* BaLa2Ta2N6 (I4/mmm): r2SCAN meta-GGA real dielectric function ε1(633 nm) 9.1, ε2 at 633 nm 2.7
* Ca3Ag2Ga4 (#12): r2SCAN meta-GGA real dielectric function ε1(633 nm) -11, ε2 at 633 nm 26
* La5RhTe4 (#139): r2SCAN+rVV10 real dielectric function ε1(633 nm) 4.6, ε2 at 633 nm 4.2
* MoPd9Cu2 (P4/mmm): r2SCAN meta-GGA real dielectric function ε1(633 nm) -12, ε2 at 633 nm 27
* Sc2IrCuGa4 (Amm2): r2SCAN meta-GGA real dielectric function ε1(633 nm) 2.0, ε2 at 633 nm 23
* Rh2IrPt (#47): r2SCAN meta-GGA real dielectric function ε1(633 nm) -32, ε2 at 633 nm 31
* Ni2FeGa (#225): r2SCAN meta-GGA real dielectric function ε1(633 nm) 2.9, ε2 at 633 nm 22
* V2P (Pnma): r2SCAN meta-GGA real dielectric function ε1(633 nm) -2.2, ε2 at 633 nm 24